Calculated properties

At the RPBE on r²SCAN geometries level, the Fe$_{Al}$ defect in TiAl$_3$ (space group I4/mmm) (most stable of the symmetry-inequivalent sites, chemical-potential limits from the pure elements or the onset of spontaneous vacancies, other compounds neglected) (remark: not checked against measurements) shows a Fe impurity formation energy in the Ti-rich limit, referenced to bulk Fe of 0.53 eV and a Fe impurity formation energy in the Al-rich limit, referenced to bulk Fe of 1.04 eV. According to optB86b-vdW on r²SCAN geometries, Ni on N's site in TaN (space group P-6m2) (rich limits set by the pure elements or spontaneous vacancies, ignoring other compounds) (remark: not checked against measurements; may not be converged with the cell's size) has a Ni impurity formation energy in the Ta-rich limit, referenced to bulk Ni of 5.07 eV and a Ni impurity formation energy in the N-rich limit, referenced to bulk Ni of 7.73 eV. At the PBEsol on r²SCAN geometries level, the Al$_{V}$ defect in VN (space group P-6m2) (chemical-potential range limited by precipitation of the pure elements or by vacancies forming spontaneously, without other compounds as competing phases) (remark: not checked against measurements; a structure wasn't relaxed in its final electronic state) shows an Al impurity formation energy in the V-rich limit, referenced to bulk Al of 2.50 eV and an Al impurity formation energy in the N-rich limit, referenced to bulk Al of -0.26 eV. According to optB86b-vdW on r²SCAN geometries, Ir on Sc's site in Al3Sc (space group Pm-3m) (remark: not checked against measurements) has a dissolution energy of Ir with elemental bulk Ir and Sc as reference states of 1.40 eV. At the PBEsol on r²SCAN geometries level, Mo_i in amorphous SiO$_2$ (charge +3, Fermi level at the gap centre, ⟨lowest-energy site⟩ averaged over the simulation cells) (remark: not checked against measurements; a learned potential made the glass) shows a formation energy in the Mo-rich limit (bulk Mo reference) of 8.67 eV and a solution energy relative to a free Mo atom of 1.55 eV. At the HSE06 on r²SCAN geometries level, an extra rhodium atom in fluorosilicate glass (SiOF) with F content of 7% (charge +1, Fermi level at the gap centre, ⟨lowest-energy site⟩ averaged over the simulation cells) (remark: not checked against measurements; the glass is a bond-switching model) shows a solution energy relative to a free Rh atom of -1.52 eV. At the r²SCAN on r²SCAN+rVV10 geometries level, one Ar atom in organosilicate glass (SiCOH) with one methyl group to each Si (modelled as Si22C22O33H66) (at one cell's lowest site, centred 2.66 Å from the nearest atom of the undisturbed glass, closest contact Ar to H 2.77 Å) (remark: not checked against measurements; the glass is a bond-switching model) shows an E$_{sol}$ (vs. free gas, < 0 if bound) of -0.03 eV. According to r²SCAN, Cl trapped at a vacancy of Ir in IrAl (space group Pm-3m) (Cl next to 8 Al and 1 Ir, including the vacancy's formation, Cl taken from HCl with release of H2, removed Ir referred to the pure element) (remark: not checked against measurements; the real crystal is probably full of vacancies, unlike this ideal one) has an E$_{sol}$ (no ZPE) of 5.54 eV and a zero-point-corrected energy of solution ΔE$_{sol}$ of 5.53 eV. At the r²SCAN level, the Cu$_{N}$ defect in Mo$_2$N (space group I4$_1$/amd) (remark: not checked against measurements; the host's order may not be its lowest; the perfect host can distort, which makes this less sure) shows a heat of solution of copper (references: bulk Cu, N$_2$) of 4.50 eV. At the r²SCAN level, an added aluminum atom in amorphous SiO$_2$ with OH/Si = 1/6 (charge +1, Fermi level at the gap centre, ⟨lowest-energy site⟩ averaged over the simulation cells) (remark: not checked against measurements; the glass is a bond-switching model; the glass settled further in some cells) shows a formation energy in the Al-rich limit (bulk Al reference) of -1.40 eV and a solution energy relative to a free Al atom of -4.99 eV. At the RPBE on r²SCAN geometries level, the Al$_{C}$ defect in NbC (space group Fm-3m) (remark: not checked against measurements; the ideal crystal is unstable in this method) shows an E$_{sol}$(Al), μ_Al = E$_{bulk}$(Al), μ$_C$ = E(diamond) of 4.44 eV. At the RPBE on r²SCAN geometries level, the Co$_{N}$ defect in HfN (space group Fm-3m) (remark: not checked against measurements) shows a heat of solution of cobalt (references: bulk Co, N$_2$) of 4.39 eV. According to r²SCAN on r²SCAN+rVV10 geometries, one CO molecule in BPSG (Si$_{28}$B$_6$P$_4$O$_{75}$ model, Si:B:P = 14:3:2) (most stable site in a single supercell, center 3.05 Å from the nearest unperturbed host atom, shortest guest–host distance d(C–B) = 2.91 Å) (remark: not checked against measurements; the glass is a bond-switching model) has an E$_{sol}$ (vs. free gas, < 0 if bound) of -0.07 eV. According to r²SCAN+rVV10 on rescaled r²SCAN geometries, the F$_{i}$ defect in Ni$_3$Al (space group Pm-3m) (most stable position, F coordination: 1 Al + 3 Ni, F precursor: HF, by-product: H$_2$) (remark: not checked against measurements; run without spin, though r2SCAN would give the crystal moments) has an E$_{sol}$ (no ZPE) of 3.55 eV and a solution energy including r2SCAN zero-point energy of 3.52 eV. According to PBE0-D3(BJ) on r²SCAN+rVV10 geometries, one N2 molecule in amorphous-phase Al$_2$O$_3$ (most stable site in a single supercell, center 2.16 Å from the nearest unperturbed host atom, shortest guest–host distance d(N–O) = 2.36 Å) (remark: not checked against measurements; a learned potential made the glass; for the intact gas, which may also react with the glass) has an E$_{sol}$ (vs. free gas, < 0 if bound) of 0.92 eV. According to PBE0-D3(BJ) on r²SCAN+rVV10 geometries, one HCl molecule in Si$_{36}$F$_8$O$_{68}$ model of FSG (SiOF) containing 7 atom % F (most stable site in a single supercell, center 3.23 Å from the nearest unperturbed host atom, shortest guest–host distance d(H–F) = 2.10 Å) (remark: not checked against measurements; the glass is a bond-switching model) has an E$_{sol}$ (vs. free gas, < 0 if bound) of -0.43 eV. At the r²SCAN+rVV10 on rescaled r²SCAN geometries level, interstitial F in Mo (space group Im-3m) (most stable site, F next to 4 Mo, F taken from HF with release of H2) (remark: not checked against measurements) shows an E$_{sol}$ (no ZPE) of 4.22 eV and a solution energy including r2SCAN zero-point energy of 4.20 eV. According to PBEsol on rescaled r²SCAN geometries, the H$_{i}$ defect in W (space group Pm-3n) (minimum-energy configuration, H uptake from H$_2$ gas) has an E$_{sol}$ (no ZPE) of 0.33 eV and a solution energy including r2SCAN zero-point energy of 0.44 eV. At the r²SCAN level, an extra Sn atom in organosilicate glass (SiCOH) with CH2 as a quarter of its bridges (charge +1, Fermi level at mid-gap, mean over cells' lowest sites) (remark: not checked against measurements; the glass is a bond-switching model) shows a formation energy in the Sn-rich limit (bulk Sn reference) of 2.65 eV and a solution energy relative to a free Sn atom of -0.48 eV. At the RPBE on r²SCAN geometries level, Co on N's site in TiN (space group Fm-3m) (rich limits set by the pure elements or spontaneous vacancies, ignoring other compounds) (remark: not checked against measurements) shows a Co impurity formation energy in the Ti-rich limit, referenced to bulk Co of 3.02 eV and a Co impurity formation energy in the N-rich limit, referenced to bulk Co of 4.78 eV. According to r²SCAN, the Ga$_{Ti}$ defect in TiSi$_2$ (space group Fddd) (chemical-potential range limited by precipitation of the pure elements or by vacancies forming spontaneously, without other compounds as competing phases) (remark: not checked against measurements) has a Ga impurity formation energy in the Ti-rich limit, referenced to bulk Ga of 4.11 eV and a Ga impurity formation energy in the Si-rich limit, referenced to bulk Ga of 2.52 eV. According to PBEsol on r²SCAN geometries, an extra Ag atom in amorphous Ti37Al27C36 (relaxed from the largest voids, mean over sites) (remark: not checked against measurements; a learned potential made the glass; the glass settled further at some sites) has a formation energy in the Ag-rich limit (bulk Ag reference) of 0.56 eV. At the optB86b-vdW on r²SCAN geometries level, the Ru$_{Zr}$ defect in ZrC (space group Fm-3m) (chemical-potential range limited by precipitation of the pure elements or by vacancies forming spontaneously, without other compounds as competing phases) (remark: not checked against measurements) shows a Ru impurity formation energy in the Zr-rich limit, referenced to bulk Ru of 3.41 eV and a Ru impurity formation energy in the C-rich limit, referenced to bulk Ru of 2.22 eV. According to RPBE on r²SCAN geometries, the Al$_{Co}$ defect in CoSi$_2$ (space group Fm-3m) (chemical-potential range limited by precipitation of the pure elements or by vacancies forming spontaneously, without other compounds as competing phases) (remark: not checked against measurements) has an Al impurity formation energy in the Co-rich limit, referenced to bulk Al of 2.24 eV and an Al impurity formation energy in the Si-rich limit, referenced to bulk Al of 1.01 eV. At the DD-PBE0 on r²SCAN geometries level, an extra Ca atom in hydrogenated amorphous silicon nitride (SiN:H) with 20% H (charge +2, Fermi level at mid-gap, mean over cells' lowest sites) (remark: not checked against measurements; the glass is a bond-switching model; the guest binds to a flaw of the glass in some cells) shows a solution energy relative to a free Ca atom of -3.52 eV. At the r²SCAN on r²SCAN+rVV10 geometries level, one Ar atom in amorphous-phase AlN (most stable site in a single supercell, center 1.99 Å from the nearest unperturbed host atom, shortest guest–host distance d(Ar–N) = 2.60 Å) (remark: not checked against measurements; a learned potential made the glass; bonds of the glass change) shows an E$_{sol}$ (vs. free gas, < 0 if bound) of 2.51 eV. At the PBE0-D3(BJ) on r²SCAN+rVV10 geometries level, one HF molecule in densified amorphous SiO2 (at one cell's lowest site, centred 2.53 Å from the nearest atom of the undisturbed glass, closest contact H to O 1.63 Å) (remark: not checked against measurements; the glass is a bond-switching model) shows an E$_{sol}$ (vs. free gas, < 0 if bound) of -0.29 eV. At the rev-vdW-DF2 on r²SCAN+rVV10 geometries level, one HF molecule in H-containing amorphous SiOCN (11 at.% H, simulated as Si$_{40}$O$_{40}$N$_{18}$C$_{10}$H$_{14}$) (most stable site in a single supercell, center 2.15 Å from the nearest unperturbed host atom, shortest guest–host distance d(H–O) = 1.58 Å) (remark: not checked against measurements; the glass is a bond-switching model; for the intact gas, which may also react with the glass) shows an E$_{sol}$ (vs. free gas, < 0 if bound) of -0.59 eV. According to r²SCAN, Li_i in amorphous Ta$_2$N (inserted into the largest voids, then relaxed, average over sites) (remark: not checked against measurements; a learned potential made the glass; the glass settled further at some sites) has a formation energy in the Li-rich limit (bulk Li reference) of -0.24 eV. According to PBEsol on r²SCAN geometries, the Al$_{B}$ defect in ZrB$_2$ (space group P6/mmm) (remark: not checked against measurements; may not be converged with the cell's size) has a dissolution energy of Al with elemental bulk Al and B as reference states of 3.48 eV. At the PBEsol on r²SCAN geometries level, Cu on Al's site in Ta2AlC (space group P63/mmc) (remark: not checked against measurements) shows a dissolution energy of Cu with elemental bulk Cu and Al as reference states of 0.94 eV. At the optB86b-vdW on r²SCAN geometries level, Ge on Ta's site in TaSi2 (space group P6222) (remark: not checked against measurements) shows a dissolution energy of Ge with elemental bulk Ge and Ta as reference states of 4.57 eV.